Computed values

scalar-relativistic r2SCAN gives an isolated pair of neutral N and Ta atoms (lowest electronic state found, classical scattering by the repulsive part of the potential, N striking Ta at rest, by laboratory energy) (remark: not checked against measurements) a S_n at 108 eV of 37.7 eV Å², a S_n at 323 eV of 70.9 eV Å², a S_n at 1077 eV of 122 eV Å² and a S_n at 3232 eV of 175 eV Å². ωB97M-V/SMD//B3LYP-D4 gives the aqueous cleavage of the Si-Si bond of Si(SiH3)(OH)2-SiH3 (a cluster model of silicon) by water (helped by NH3) (3 further explicit waters, etchant at 1 mol/L, associative path) (remark: this method missed its lab check) an electronic energy of the reactant complex relative to the isolated reactants of -48.8 kJ/mol, an E_el(TS1) − E_el(separated reactants) for Si–O bond formation with H transfer of -10.8 kJ/mol, an electronic energy of the adduct intermediate relative to the separated reactants of -34.3 kJ/mol, an electronic energy of the second transition state relative to the separated reactants (Si-Si breaks and H transfer) of -21.4 kJ/mol and a ΔE_el(separated reactants → product complex) of -151.1 kJ/mol. PBE0-D3(BJ)//ωB97X-D3(BJ) gives the gas-phase dissociative electron attachment e⁻ + Hf(CF3)Cl3 → HfCl3⁻ + CF3 (remark: not checked against measurements) a thermodynamic threshold energy at 0 K of 1.81 eV. transition-state theory on r2SCAN+rVV10 gives pyridine adsorbed on pristine Mo(110) (supercell area of 1.12 nm²) a k_B T² d ln k_des/dT for molecular desorption at 250 °C of 3.19 eV, a log10 of the pre-exponential for desorption of the adsorbed molecule without reaction, in s⁻¹, at 250 °C of 18.3, a lg(k_des/s⁻¹), molecular desorption, T = 150 °C of -19.7, a lg(k_des/s⁻¹), molecular desorption, T = 250 °C of -12.4, a lg(k_des/s⁻¹), molecular desorption, T = 350 °C of -7.5 and a lg(k_des/s⁻¹), molecular desorption, T = 450 °C of -4.0. ωB97M-V//r2SCAN+rVV10 predicts that the reaction O-H* + SiMe3(NMe2) → O-SiMe3* + HNMe2 (first ligand exchange) on hydroxylated α-Al2O3(0001), with 15.3 bridging OH per nm² (1.37 nm² cell) (remark: r2SCAN+rVV10 missed its lab check on barriers; a higher saddle may lie on the way; a lower path may exist; no saddle was found; the by-product is still bonded) has an activation barrier relative to the adsorbed state of 1.99 eV. harmonic transition-state theory on optB88-vdW//rev-vdW-DF2 predicts that AlH2I_ads → AlH2_ads + I_ads on aluminum-terminated Al3Ti(110) (remark: the same calculation in rev-vdW-DF2 missed its lab check on barriers) has a base-10 logarithm of the forward reaction rate constant in s⁻¹ at 200 °C of 10.8, a base-10 logarithm of the forward reaction rate constant in s⁻¹ at 300 °C of 11.1, a base-10 logarithm of the forward reaction rate constant in s⁻¹ at 400 °C of 11.4, a log10 of the reverse rate coefficient in s⁻¹ per surface site at 300 °C, for unit coverages of the reacting species of 11.9 and a reactive sticking coefficient at 300 °C (log10) of 0.0. CCSD(T)//ωB97X-D3(BJ) predicts that the gas-phase silylation AlH(CH3)2 + SiHCl3 → Al(SiCl3)(CH3)2 + H2 (remark: not checked against measurements) has a ΔH‡ (298 K, singlet path, vs. separated reactants) of 103.9 kJ/mol. r2SCAN+rVV10 gives a free-standing (111) film of 5 cation layers cut from polar orthorhombic (Pca21) HfO2 (polar axis c, with 3 H2O taken up on each face and 1 × (H⁺ taken off on the positive face and H⁺ added on the negative face) per 45 Å² cell) (remark: not checked against measurements) a mid-film polar off-centering as a proportion of bulk, measured along the bulk off-centering direction of 101 %, an in-plane polar displacement of cations relative to anions at the film centre (magnitude) of 0.229 angstrom and a u_cation − u_anion at the slab center, projected on the normal pointing to the positive face of 0.179 angstrom. ωB97M-V//r2SCAN+rVV10 gives the reaction O-H* + MoOF4 → O-MoOF3* + HF at a full inhibitor layer of acetic acid (bound by AcOH + OH* → C2H3O2* + H2O; 3.4 per nm²), less one molecule per cell, on amorphous SiO2 surface with an OH density of 4.1 nm⁻² (supercell area of 1.45 nm²) (remark: not checked against measurements; one patch of a glass that a learned potential made; the slab has a lower form) an energy of the transition state with respect to the separated reactants of 0.15 eV, an activation energy from the adsorbed state of 1.21 eV, a transition-state destabilization by the inhibitor (positive if raised), inhibited minus uninhibited surface at their respective best sites of 0.58 eV, an E(adsorbed products) − E(separated reactants) of -0.74 eV and an overall reaction energy, separated reactants to separated products of -0.04 eV. HISS gives interstitial H at the interfaces of Si3N4 on both polar surfaces of Al0.25Ga0.75N (5.0 Å into the amorphous Si3N4 from interface 1, the metal face, (0001), of Al0.25Ga0.75N against Si3N4, bonded to 1 N at charge +1, bonded to 1 Si at charge -1) (remark: one site in one model; its depth differs with its charge; the same calculation in HSE06 missed its lab check) an ε(+1/-1) − E_VBM, Al0.25Ga0.75N of 3.69 eV. r2SCAN gives interstitial H near the interface of ZrO2/SiO2 on Si(001) (1.0 Å into the Si from interface 1, the upper (001) face of Si against SiO2, bonded to 2 Si at charge +1, bonded to 1 Zr at charge -1, Fermi level at the VBM of Si, against H2 molecules) (remark: one site in one model; a lower state of another sort isn't counted; not checked against measurements) an E_form(q = 0) of 1.51 eV. vdW-DF2 predicts that (1,5-cyclooctadiene)(ethylcyclopentadienyl)iridium adsorbed on bare Ir(111) (molecular adsorption, coverage 0.63 nm⁻²) (remark: the same calculation in r2SCAN+rVV10 missed its lab check) has an adsorption energy (negative if bound) of -0.98 eV. r2SCAN gives Ag diffusion along the Σ7 (321)[-111] symmetric tilt grain boundary in fcc Au (remark: this method missed its lab check) an activation energy for diffusion along [-111] (including any defect formation energy) of 0.74 eV and an activation energy for diffusion along [1-45] (including any defect formation energy) of 0.81 eV. HSE06 on r2SCAN geometries predicts that an In atom (bonded to 5 O; 2.87 Å from the defect) at interstitial H (charge +1; as a hydroxyl; nearest metals Ga at 2.5 Å, In at 2.6 Å, In at 2.6 Å, In at 2.9 Å and In at 2.9 Å) in amorphous ternary oxide containing indium and gallium in a mole ratio of 1 to 2 (remark: such values missed their lab check, which had only other elements; a learned potential made the glass; includes a lasting rearrangement of the glass) has a C_Q (e²qQ/h) of ¹¹⁵In of 153 MHz. HSE06 ΔSCF on r2SCAN geometries gives amorphous InGaZnO4 generated with a cooling rate of 3 K/ps (undefected host, quenched structure no. 3) (remark: such values missed their lab check; a learned potential made the glass) a mean O 1s − In 3d core-level binding energy difference minus that of crystalline In2O3 of 0.17 eV, an offset of the mean oxygen 1s minus gallium 2p binding-energy difference from the crystalline beta-Ga2O3 value of -0.24 eV and a mean O 1s − Zn 2p core-level binding energy difference minus that of crystalline ZnO of -0.24 eV. r2SCAN gives interstitial H near the interface of amorphous HfO2 on amorphous In3GaZn2O8 (0.8 Å into the amorphous In3GaZn2O8 from interface 2, bonded to 1 O at charge +1, bonded to 1 In at charge -1, Fermi level at the VBM of amorphous In3GaZn2O8, against H2 molecules) (remark: one site in one model; not checked against measurements) an E_form(q = +1) of -2.08 eV and an E_form(q = -1) of 3.24 eV. PBEsol gives the band of the rock of SiH2 bonded to C and Ge (mixed with the rock of CH3 bonded to Si; one mode per cell) at the reacting site after the step SiH3CH3(g) → SiH2CH3* + H* (at the two atoms of one dimer (bare Ge and bare Ge)) on H/Si(001)-(2×1) (fully covered apart from the reacting sites) (simulation cell of 2.4 nm²) (remark: not checked against measurements; the product may have lower forms) an integrated IR absorption intensity per cell, polarised along the surface normal of 0.8 km/mol. r2SCAN gives BAs in F-43m (in tension along [110], other stresses relaxed) a d(B–As) of the most stretched bond at tensile strain ε = 27.5% of 2.395 angstrom and a d(B–As) of the most stretched bond at tensile strain ε = 30% of 2.424 angstrom. r2SCAN+rVV10//rev-vdW-DF2 predicts that the (011) surface of TiSi2 in Fddd (outer planes as cut: Si2/Si2/Ti2/Si2 at depths of 0.0/1.0/2.0/3.0 Å, axes: 4.8 × 8.3 × 8.5 Å) (remark: not checked against measurements) has a WF of 4.95 eV. In experiments on TiSi2 (Fddd), the work function is 3.95 eV. rev-vdW-DF2 predicts that the band of the skeletal bend at CH bonded to two C (mixed with the bend of CH bonded to two C and Cu; C-C stretch of CH bonded to two C; the 2nd highest in wavenumber of 5 such; one mode per cell) at the reacting site after the step aniline → NHPh* + H* (aniline dissociates at a bond to H) on bare Cu(111) (0.9 nm² cell) (remark: not checked against measurements; the product may have lower forms) has an integrated IR absorption intensity per cell, polarised along the surface normal of 1.1 km/mol. RPBE//rev-vdW-DF2 predicts that the surface step CH3C(CH3)CH3(ads) → CH3C(CH2)CH3(ads) + H(ads) on CsCl-structured RuSi(110) with mixed Ru/Si termination (remark: not checked against measurements) has an energy of reaction with all species adsorbed separately of 0.20 eV. LC-ωPBE-D3(BJ)/SMD//B3LYP-D4 gives the aqueous cleavage of the Ga-O bond of Ga(OH)2(H2O)-OZn(OH)(H2O)2 (a cluster model of an oxide of In, Ga, Zn or Sn, such as IGZO or ITO) by OH⁻ (hydrolysis in 1 M etchant with 3 extra explicit solvent waters) (remark: this method missed its lab check; the change with temperature is unreliable; the metal has fewer neighbors than in many solids, so may react far more easily than its film; the metal may hold too few waters; ωB97M-V's barriers on metals are below measured ones; forms with a further bridge, which can be much lower, were left out) a log10 of the Eyring rate constant per bond (s⁻¹) at 80 °C and 1 M etchant of 6.9. r2SCAN predicts that a Ga dangling bond (backed by three N) with added OH near the interface of Al2O3 on Al0.25Ga0.75N(0001) (depth 0.8 Å in the Al0.25Ga0.75N, Ga-polar (0001) face against Al2O3, interface 1) (remark: one site in one model; shallow levels aren't counted; a lower structure may be missing; the passivant also bonds to other atoms) has a charge state stable throughout the band gap of Al0.25Ga0.75N of 0.00 e. a mean-field microkinetic model on RPBE//rev-vdW-DF2 (worse than guessing on published processes) gives thermal ALD of PtSi on Si-terminated PtSi(011) (axes b < a < c) from Pt(CH3)3Cp, then Si2H6 (doses: 10 Pa for 2 s then 100 Pa for 10 s, with 5 s purges) (remark: this model missed its lab check; the model has no sink for the precursor's carbon, so any that stays limits growth; saturation is unsure, as dense layers rebuild the surface; no growth of PtSi; that may be false, as this functional puts deposition too far uphill) a net number of Pt atoms deposited per unit area per cycle at 100 °C of 0.00 atoms/nm², a net number of Si atoms deposited per unit area per cycle at 100 °C of 0.00 atoms/nm², a net number of Pt atoms deposited per unit area per cycle at 200 °C of 0.00 atoms/nm², a net number of Si atoms deposited per unit area per cycle at 200 °C of 0.00 atoms/nm², a net number of Pt atoms deposited per unit area per cycle at 300 °C of 0.00 atoms/nm² and a net number of Si atoms deposited per unit area per cycle at 300 °C of 0.00 atoms/nm². rev-vdW-DF2 predicts that O-precovered Ru(0001) (3.9 O per nm²) with adsorbed RuF (A = 1.02 nm²) has a d_min(Ru_ads-Ru_surf) of 2.39 angstrom and a ruthenium–fluorine bond length in the adsorbate of 1.87 angstrom. LAK on r2SCAN geometries gives an In atom (bonded to 4 O at 2.07 to 2.12 Å) in amorphous In-Ga oxide (In:Ga = 2:1) (defect-free, quenched sample 2) (remark: such values missed their lab check, which had only other elements; a learned potential made the glass; the sign means little, as η is near 1) a C_Q (e²qQ/h) of ¹¹⁵In of -169 MHz. HSE06 gives an O vacancy near the interface of SiO2 on Si(001) (model 2) (1.4 Å into the amorphous SiO2 from interface 1, at a site bonded to 2 Si, Fermi level at the VBM of Si, against O2 molecules) (remark: one site in one model; not checked against measurements) an E_form(q = 0) of 4.87 eV. HSE06 (partly with r2SCAN force constants) + T-matrix and Boltzmann transport gives tantalum replacing boron (Ta_B) in c-boron monophosphide (neutral charge state, spin magnetic moment 2 μ_B) (remark: the same calculation in r2SCAN missed its lab check; leaves out scattering by the defect's spin or reorientation; from a small supercell, whose images affect the defect strongly) a critical defect density n_c for a 10% loss of lattice thermal conductivity (LTC) at room temperature of 1.1e+18 cm^-3 and a critical defect density n_c for a 50% loss of lattice thermal conductivity (LTC) at room temperature of 1.7e+19 cm^-3. rev-vdW-DF2 predicts that the dissociation step *CHCN → *CH + *CN on the (110) facet of W (remark: not checked against measurements) has an energy of reaction with all species adsorbed separately of -1.27 eV. r2SCAN with semicore states gives an In atom (bonded to 6 O at 2.08 to 2.54 Å) in amorphous In-Ga-Zn oxide (In:Ga:Zn = 3:1:1) (defect-free, quenched sample 3) (remark: such values missed their lab check, which had only other elements; a learned potential made the glass) a C_Q (e²qQ/h) of ¹¹⁵In of -213 MHz. r2SCAN+rVV10 gives oxygen-deficient Dy-doped rutile TiO2 (2 Ti-site Dy and 1 O vacancy in 16 f.u.) (lowest-energy arrangement identified, zero stress, space group P1, ideal rutile cell setting with a ≤ b) (remark: not checked against measurements; the rutile cell is partly reconstructed; the rutile cell can't hold a distortion that may lower it; the cell is polar, so this may be a frozen ferroelectric's response; undoped rutile TiO2 comes out much too soft; includes local shifts around the defects) a formal-charge ionic polarization of 11.8 μC cm⁻². transition-state theory on r2SCAN-D4//PBE0-D3(BJ) predicts that the gas-phase reaction IrCl(PF3)2 + NH3 → Ir(NH2)(PF3)2 + HCl (remark: not checked against measurements; the saddle lies below the separated products; the barrier from the reactants' complex may be much higher) has a log10(k′/s⁻¹), with k′ the pseudo-first-order rate constant at 100 Pa co-reactant and 200 °C of -2.8, a log10(k′/s⁻¹), with k′ the pseudo-first-order rate constant at 100 Pa co-reactant and 300 °C of -1.9 and a log10(k′/s⁻¹), with k′ the pseudo-first-order rate constant at 100 Pa co-reactant and 400 °C of -1.2.